First-principles data

- Si(100)-(2×1) with every dimer capped by one OH and one H, the OH groups aligned on one side of the row, Sn atom (in C6H18N3Sn; bonded to 3 N, and to O of the surface) of the adsorbed product of the step O-H* + Sn(NMe2)4 → O-Sn(NMe2)3* + HNMe2, coverage 0.85 per nm²: PBEsol ΔSCF on r2SCAN+rVV10 geometries (remark: its lab check passed, but had no case like this; the surface is metastable, as it has a lower form; its calibration, in a metal, may not carry over; the product may have lower forms; less sure, as electrons probably drifted into a level that the hole pulls down) Sn 3d5/2 BE (vs. E_vac of the adsorbate-free surface, one-point calibration to experiment) 491.21 eV
- β-Si3N4 (0001) surface without adsorbates, Sn atom (bonded to 4 N, and to N of the surface) of intact adsorbed Sn(NMe2)4, coverage 0.67 per nm²: HSE06 ΔSCF on r2SCAN+rVV10 geometries (remark: its lab check passed, but had no case like this; the surface is metastable, as it has a lower form; its calibration, in a metal, may not carry over; less sure, as electrons probably drifted into a level that the hole pulls down) Sn 3d5/2 BE (vs. E_vac of the adsorbate-free surface, one-point calibration to experiment) 492.86 eV